Simulation summary

compound  system  method  remark  log10[uptake rate on Mo(110) / uptake rate on SiO2] at 150 °C  log10[uptake rate on Mo(110) / uptake rate on SiO2] at 250 °C  log10[uptake rate on Mo(110) / uptake rate on SiO2] at 350 °C
clean Mo(110) vs. amorphous SiO2 with 4.1 OH/nm²  initial uptake of tetrakis(dimethylamido)molybdenum after the inhibitor acetylacetone (enol) (100 Pa; a full layer wherever it stays), precursor pressure at the surface 10 Pa  transition-state theory on optB88-vdW//r2SCAN+rVV10 (no better than guessing on published processes)  r2SCAN+rVV10 missed its lab check on sticking probabilities; first steps on ideal surfaces, not a film's selectivity; one patch of a glass that a learned potential made; the slab has a lower form; this approach missed its lab check on selectivity; uptake on Mo(110) may be too high; uptake on SiO2 may be too high  -24.9  -21.9  -19.9